[PBE0-D3(BJ)/SMD//B3LYP-D4] NH3-assisted oxidation by H2O2 in water of the Ge-Si bond in a GeH2(OH)-SiH3 cluster representing SiGe, 3 extra explicit H2O, preassociated etchant at 1 mol/L, multistep oxidation (remark: this method missed its lab check): Gibbs free energy of association of the separated reactants into the reactant complex at 25 °C = 19.6 kJ mol⁻¹, Gibbs free energy of the first transition state (Si-O bond formation) relative to the separated reactants at 25 °C = 52.0 kJ mol⁻¹, Gibbs energy of the uncleaved intermediate referenced to infinitely separated reactants at 25 °C = 40.4 kJ mol⁻¹, Gibbs energy of the second transition state relative to the separated reactants (Ge-O forms, Ge-Si breaks, O-O breaks and 2 H transfers, 25 °C) = 62.5 kJ/mol, relative free energy of the product complex (PC) at 25 °C, with the sum of the isolated reactants set to zero = -411.9 kJ mol⁻¹
[ωB97M-V/C-PCM//B3LYP-D4] the aqueous cleavage of the Si-N bond of Si(NH2)2(OH)-NHSiH3 (a cluster model of silicon nitride) by H3PO4, 4 further explicit waters, etchant at 1 mol/L, associative path (remark: this method missed its lab check): Gibbs free energy of association of the separated reactants into the reactant complex at 25 °C = 6.9 kJ mol⁻¹, Gibbs free energy at 25 °C of adduct intermediate Int1 referenced to the infinitely separated reactants = -33.3 kJ mol⁻¹, Gibbs free energy of TS2 (3 H transfers) relative to the separated reactants at 25 °C = -5.3 kJ mol⁻¹, ΔG of the second intermediate vs. separated reactants (adduct, 25 °C) = -52.6 kJ mol⁻¹, TS3 free energy referenced to the free reactants (Si-O bond making, 25 °C) = -18.4 kJ mol⁻¹, ΔG(INT3, adduct) vs. separated reactants at 25 °C = -19.0 kJ mol⁻¹
[r2SCAN-D4/SMD//B3LYP-D4] oxidation of the Si-Si linkage in SiH(SiH3)2-SiH3 (a molecular model of silicon) in aqueous media with H2O2 as the oxidant, 1 extra explicit H2O, 1 M etchant, multistep oxidation (remark: this method missed its lab check): Gibbs free energy of association of the separated reactants into the reactant complex at 25 °C = 27.7 kJ mol⁻¹, Gibbs free energy of the first transition state (Si-O bond formation) relative to the separated reactants at 25 °C = 136.5 kJ mol⁻¹, Gibbs energy of the uncleaved intermediate referenced to infinitely separated reactants at 25 °C = 125.9 kJ mol⁻¹, ΔG(TS2) vs. separated reactants (Si–O forming, Si–Si and O–O breaking, 25 °C) = 115.1 kJ mol⁻¹, relative free energy of the product complex (PC) at 25 °C, with the sum of the isolated reactants set to zero = -443.0 kJ mol⁻¹
[r2SCAN-D4/SMD//B3LYP-D4] the aqueous oxidation of the Si-Ge bond of Si(OH)3-Ge(GeH3)3 (a cluster model of SiGe) by HO2⁻, 3 further explicit waters, etchant at 1 mol/L, multistep oxidation (remark: this method missed its lab check; a structure keeps a stray imaginary mode): Gibbs free energy of association of the separated reactants into the reactant complex at 25 °C = -23.6 kJ mol⁻¹